Computed values

With hybrid DFT (HSE06), we obtain for Rh_Zr in monoclinic zirconia in P21/c, no. 14 (charge -2, spin 1/2, about C1 symmetry, nucleus: O with 3 Zr at 2.04 to 2.20 Å, 4.63 Å from the atom with the most spin) (remark: this charge is never the stable one) a Fermi contact hyperfine coupling a_iso of ¹⁷O of -1.48 MHz, an anisotropic part b of the ¹⁷O hyperfine interaction (A∥ = a_iso + 2b) of -0.67 MHz, a N↑ − N↓ in the atom's Voronoi cell of 0.004 electrons and a p-orbital spin population in the atom's PAW sphere of 0.003 electrons.
With DFT (r2SCAN), we obtain for an ordered substitutional alloy with Al occupying 1/16 of the Mo sites in molybdenum in Im-3m, no. 229 (neutral Mo15Al supercell, space group Pm-3m, uniaxial tension along [100], transverse stresses relaxed) a transverse strain perpendicular to the loading direction and to [010] at 13.6% tensile strain of -3.8 %, a transverse strain perpendicular to the loading direction and to [010] at 15% tensile strain of -4.4 % and a transverse strain perpendicular to the loading direction and to [010] at 17.5% tensile strain of -5.4 %.
With B3LYP-D4/C-PCM, we obtain for the second intermediate in the aqueous cleavage of the Y-O bond of Y(OH)2(H2O)-OSi(OH)3 (a cluster model of a silicate of Y) by H3PO4 (3 further explicit waters, etchant at 1 mol/L, a path on which the metal first binds the new group; at this point: with the bond whole and a new group other than water on the metal) an interatomic distance r(Y-O) for the bond to the departing group of 2.188 Å.
Calculations on Bi_W in tungsten trioxide in P21/c, no. 14 with DD-RSH-CAM yield a nearest-neighbour Bi–O distance, charge state +3 of 1.94 Å, a Bi dopant offset from the lattice site at q = +3 of 0.48 Å, a nearest-neighbour Bi–O distance, charge state 0 of 1.97 Å, a Bi dopant offset from the lattice site at q = 0 of 0.25 Å, a nearest-neighbour Bi–O distance, charge state -1 of 1.96 Å and a Bi dopant offset from the lattice site at q = -1 of 0.08 Å.
Calculations on the band of the Ru-F stretch of F bonded to Ru and W (mixed with the skeletal bend at W bonded to five F and three Ru; one mode per cell) at the reacting site after the step WF6 → WF5* + F* on bare Ru(0001) surface (1.0 nm² supercell) with rev-vdW-DF2 (remark: such values missed their lab check in r2SCAN+rVV10; the product may have lower forms) yield a vibrational frequency in the harmonic approximation of 306 1/cm.
With DFT (r2SCAN), we obtain for the hcp Ti symmetric tilt grain boundary with boundary plane (11-21) and tilt axis [1-100] (uniaxial tension normal to the boundary at 0 K, in-plane lattice fixed, 36-site bicrystal, narrowest width 5.1 Å, boundary spacing 13 Å, 520 eV plane-wave cutoff, strain relative to the clean bicrystal's length) (remark: a lower structure of the boundary may exist; the cell's two boundaries interact) a d_Ti–Ti, most-stretched bond, at 0% strain of 2.87 Å and a maximum void radius (center to nearest nucleus) at 0% strain of 2.0 Å.
Calculations on the aqueous cleavage of the Si-Ge bond of SiH2(GeH3)-GeH3 (a cluster model of SiGe) by F⁻ (2 further explicit waters, etchant at 1 mol/L, associative path) with r2SCAN-D4/SMD//B3LYP-D4 (remark: this method missed its lab check) yield a relative Gibbs energy of the pre-reactive complex (25 °C, separated reactants as zero) of 33.4 kJ/mol, a ΔG of TS1 for Si-F bond formation at 25 °C with respect to the separate reactants of 54.5 kJ/mol, a free energy of intermediate 1 (adduct) at 25 °C with respect to the separated reactants of 28.0 kJ/mol, a Gibbs free energy of the second intermediate (bond cleaved, new group on the central atom) relative to the separated reactants at 25 °C of 59.4 kJ/mol, a Gibbs energy at 25 °C of the third reaction intermediate (bond broken, new group bonded to the center) minus that of the separated reactants of 58.2 kJ/mol and a Gibbs free energy of the fourth transition state (H transfer) relative to the separated reactants at 25 °C of 57.8 kJ/mol.
Calculations on cyclic surface species [C(CH2CH3)CH2CH2CH2CH] on the Al termination of NiAl(100) with r2SCAN+rVV10//rev-vdW-DF2 (remark: the same calculation in rev-vdW-DF2 missed its lab check) yield an energy of adsorption (negative = exothermic) of -1.79 eV and a formation energy w.r.t. CH4(g) + H2(g) of 4.87 eV.
Calculations on a Cl atom (in Cl3Ge; bonded to Ge, and to Hf of the surface; one of 2 alike) of reacted GeCl4 (split into Cl3Ge (on Hf and O) and Cl (on Hf)) on bare m-HfO2(-111) surface (surface coverage 0.76 nm⁻²) with HSE06 ΔSCF on r2SCAN+rVV10 geometries (remark: not checked against measurements; other products may be lower) yield a Cl 2p3/2 XPS chemical shift referenced to the Cl atom bonded to Ge in the free GeCl4 molecule of -0.93 eV.
With HSE06 on r2SCAN geometries, we obtain for an In atom (neighbours O at 2.13, 2.13, 2.15, 2.19 and 2.20 Å; nearest metal Zn at 2.96 Å; 5.37 Å from the defect) at an O vacancy with one H 2.0 Å away (charge 0; as H on metal; the missing O was bonded to 4 Zn; the metals nearest to the vacant site are Zn at 1.9 Å, Zn at 1.9 Å, Zn at 2.3 Å, Zn at 2.4 Å and Zn at 3.4 Å) in amorphous In-Zn oxide (In:Zn = 1:5) (remark: not checked against measurements; a learned potential made the glass; it may ionize in a larger cell; this method's Ga and In couplings were 30 to 70% too small in two measured radicals; the isotropic part lacks core polarization; this form is never the stable one in HSE06) an isotropic ¹¹⁵In HFCC of 54.6 MHz, a smallest-magnitude principal value of the ¹¹⁵In hyperfine tensor of 53.6 MHz, a ¹¹⁵In hyperfine interaction along the principal axis of second-strongest coupling of 53.7 MHz and a ¹¹⁵In HFCC (largest-magnitude principal component) of 56.6 MHz.
Calculations on interstitial Mn in diamond-cubic Ge in Fd-3m (at the measured lattice, charge +1, spin 2, about C3v symmetry, nucleus: Ge with 4 Ge at 2.43 to 2.53 Å and 1 Mn at 2.88 Å, 2.88 Å from the atom with the most spin, mean of 3 alike) with hybrid DFT (HSE06) (remark: the isotropic part lacks core polarization) yield a smallest-magnitude principal value of the ⁷³Ge hyperfine tensor of -0.73 MHz, a ⁷³Ge principal hyperfine coupling constant of intermediate magnitude of -1.69 MHz and a largest-magnitude principal value of the ⁷³Ge hyperfine tensor of -1.71 MHz.
With PBEsol ΔSCF on r2SCAN+rVV10 geometries, we obtain for a C atom (in CH3AlClO3; bonded to 3 H and O) of the adsorbed product of the step O-AlMeCl* + O3 → O-AlCl(OOOMe)* (earlier: AlMe2Cl monomer binds at O-H and loses Me as CH4) on hydroxylated α-Al2O3(0001), with 15.3 bridging OH per nm² (coverage 0.73 per nm²) (remark: not checked against measurements; the product may have lower forms) a C 1s photoelectron binding-energy shift ΔEb, taking C bonded to 3 H and Al in gaseous AlCl(CH3)2 as zero of 0.45 eV.
Calculations on the protonolysis reaction CrO2Cl2(g) + CH3OH(g) → CrO2(CH3O)Cl(g) + HCl(g) with ωB97X-D3(BJ) yield a Cr-O distance (new bond, first product) of 1.71 Å, a MBO(Cr–O) for the new bond in the first product of 1.05, a Hirshfeld charge of Cr in the first product of 0.75 e, a H-Cl distance (new bond, second product) of 1.28 Å and a second-product Mayer bond order for the newly created H–Cl bond of 0.99.
With rev-vdW-DF2 with HSE06 band edges, we obtain for Ni_Mo in 2H-molybdenum ditelluride in P63/mmc, no. 194 (each chemical potential set to the energy per atom of the pure element) (remark: not checked against measurements) a defect formation energy E^f for a mid-gap Fermi level of 1.96 eV and a most stable charge state with the Fermi level at midgap of 0.00 e.
Calculations on a surface Zn atom (bonded to 3 O, and to Cl of the adsorbate; level with the adsorbate-free surface's top heavy atom; Zn-O 1.94 to 2.08 Å, Zn-adsorbate Cl 2.29 Å) beside reacted HCl (split into Cl (on Zn) and H (on O)) on pristine wurtzite ZnO(10-10) (surface coverage 0.75 nm⁻²) with HSE06 ΔSCF on r2SCAN+rVV10 geometries (remark: its lab check passed, but had no case like this; its calibration, in a metal, may not carry over; other products may be lower) yield a Zn 2p3/2 core-level binding energy (CLBE, from the surface's pre-adsorption vacuum level, aligned to one measured peak) of 1027.08 eV.
Calculations on Au on Si's site next to interstitial C in diamond cubic Si in Fd-3m (net spin 0 μB at charge -1 and 1 μB at charge -2) with DFT (r2SCAN) (remark: the same atoms are lower as another defect; the spin is unsure; may be a broken-symmetry spin state; one charge would lose its carrier to a band) yield a ΔQ in the one-dimensional configuration coordinate diagram (-1/-2) of 1.14 amu^½ Å and a peak atomic displacement for the -1/-2 charge-state pair of 0.07 Å.